First-principles data

| Compound | Functional | Remark | Result |
|---|---|---|---|
| CsCl-type HoHg(100) deposited on tetragonal WO$_3$(001) | r²SCAN+rVV10 with HSE06 band edges | this method failed a lab check: a barrier's change between two metals on one substrate; 4f levels left out | electron Schottky barrier -1.03 eV; hole Schottky barrier 2.70 eV |
| film of bcc Na(110) on cubic YZn(110) | r²SCAN+rVV10 | - | ideal work of separation 0.979 J m⁻²; shortest nearest-neighbour distance across the interface 3.15 Å; work function difference (film minus the substrate) -0.803 eV |
| film of cubic GeTe(111) on zircon-type CaCrO$_4$(100) | r²SCAN+rVV10 | - | ideal work of separation 0.331 J m⁻²; shortest nearest-neighbour distance across the interface 1.95 Å; interface dipole -0.480 eV |
| Fm-3m K2PtCl6(111)/Fd-3m Ge(111) | r²SCAN+rVV10 with HSE06 band edges | - | VBO (film relative to the substrate) -2.18 eV; CBO (film relative to the substrate) 0.0737 eV |
| RuAl(110) on Li$_2$O(111) | r²SCAN+rVV10 | this method failed a lab check: a work of adhesion's change between two substrates | ideal work of separation 0.780 J m⁻²; metal–substrate work of adhesion W$_a$ (not exceeding 2σ_metal) 0.775 J m⁻²; contact angle 135 degrees |
| SiO$_2$ covered by Sb$_3$Zr | r2SCAN | a learned potential made the glass | effective work function 4.44 eV; vacuum WF of the gate electrode with the dielectric removed 4.48 eV; unrelaxed work of separation 0.04 J m⁻² |
| orthorhombic ScLaO$_3$ | r2SCAN | - | enthalpy of formation -3.83 eV per atom |
| film of orthorhombic SrCO$_3$(001) on tetragonal Ba$_2$TiSi$_2$O$_8$(110), fit 2 | r²SCAN+rVV10 | - | shortest nearest-neighbour distance across the interface 2.02 Å |
| film of tetragonal TiGa$_3$(112) on rock-salt NdN(100) | r²SCAN+rVV10 | - | shortest nearest-neighbour distance across the interface 1.93 Å; interface dipole 1.57 eV |
| post-perovskite CaPtO$_3$(010)/orthorhombic Y$_3$TaO$_7$(110) heterostructure | r²SCAN+rVV10 with HSE06 band edges | - | VBO (film relative to the substrate) -0.768 eV; CBO (film relative to the substrate) -2.72 eV |
| pyrite-type PdSb$_2$(110) deposited on cubic ZnS(110) | r²SCAN+rVV10 with HSE06 band edges | this method failed a lab check: a barrier's change between two metals on one substrate | electron Schottky barrier 1.49 eV; hole Schottky barrier 1.91 eV |
| film of bcc Mo(110) on columbite CaNb$_2$O$_6$(010) | r²SCAN+rVV10 | - | shortest nearest-neighbour distance across the interface 2.08 Å; interface dipole 0.247 eV |